Crystal  Symmetry  Case  Theory  Result
Sc2TiN  Immm  -  r2SCAN  shear modulus 52 GPa; elastic modulus 133 GPa
orthorhombic Rb2MgO2  #72  -  r2SCAN  mean atomic volume 18.9 Å³ per atom
orthorhombic Sc3Fe4Ge4  #71  (001) face  the study of adsorption in BEEF-vdW (on RPBE's structures)  BEEF-vdW ensemble spread of the H* binding energy 0.07 eV; BEEF-vdW ensemble spread of the N* binding energy 0.25 eV; σ_BEEF-vdW(ΔE_ads(H) − ΔE_ads(N)) 0.23 eV
orthorhombic LaRh3Si2  #74  -  r2SCAN  net spin moment 0.00 μB per atom
cubic MgHf3N4  #221  compare: mixture  PBEsol against the same mixture relaxed again  PBEsol energy relative to the mixture of competing phases -20 meV atom⁻¹
trigonal Pt2In3  #164  (11-20) face  r2SCAN+rVV10  WF 4.65 eV
tetragonal NiRhP  #129  -  r2SCAN  Wulff-averaged surface energy 1.75 J/m²; surface area fraction of the dominant form on the equilibrium crystal shape 43 %; particle flatness (Wulff model) 1; degree of elongation of the equilibrium particle shape 1.25; Wadell sphericity of the Wulff polyhedron 0.95; formation energy at a particle size of 5 nm -0.545 eV atom⁻¹
rhombohedral ordered SiTe0.875Se0.125  #160  -  r2SCAN+rVV10  shear modulus 37 GPa; elastic modulus 85 GPa